PET-OMat-S (machine-learned potential) run on GaO6Sc3 [R3, no. 146], +0.5% biaxial strain in the (0001) plane finished: strain-induced change in total energy = 0.612 meV atom⁻¹, direction-averaged in-plane stress σip (positive for tension) = 1.692 GPa
PET-MAD-S 1.6 (machine-learned potential) run on Ag9AuIn2 [Cmmm, no. 65], +1.6% uniaxial strain along [100] finished: strain-induced change in total energy = 0.890 meV atom⁻¹, longitudinal stress in uniaxial tension (+) or compression (−) = 0.927 GPa
rev-vdW-DF2 run on ordered Sn0.5Ge0.5Se, sheet, +3% biaxial strain in its plane finished: strain-induced change in total energy = 10.48 meV atom⁻¹, mean normal membrane stress (tension positive) = 2.463 N/m
rev-vdW-DF2 run on Sn2WMoS8 [Pmm2], -1.5% biaxial strain in the (100) plane (remark: doubtful: it includes the strain energy of another functional's geometry) finished: strain-induced change in total energy = 0.663 meV atom⁻¹